CaAsO3 (Cmcm); r²SCAN; shortest As–O distance 1.73 angstrom; shortest Ca–O distance 2.38 angstrom
In2Ag7Sr3 (R-3m); r²SCAN; ε2^inter(3 eV) 3.4; ε2^inter(5 eV) 4.2
Cu2CaSr2O4Cl2 (I4/mmm); r²SCAN; shortest Cu–O distance 1.95 angstrom; shortest Ca–O distance 2.50 angstrom; shortest Sr–O distance 2.59 angstrom; shortest Cu–Cl distance 2.97 angstrom
Ni2CoW (I-4m2); r²SCAN; size of the spin moment per cobalt atom with spin-orbit interaction included 1.01 Bohr magnetons